Computed values

- α-cristobalite SiO<sub>2</sub>(101) with a surface Si–CH<sub>3</sub> density of 4.9 nm⁻², O atom (in O3; bonded to O, and to Si of the surface) of reacted O3 (turned into CH3O3 (with CH3 from the slab, on Si)), θ = 0.61 nm⁻²: r²SCAN ΔSCF on r²SCAN+rVV10 geometries (remark: not checked against measurements; other products may be lower) initial-state part of the O 1s shift (relative to O bonded to O in gaseous O3) -1.99 eV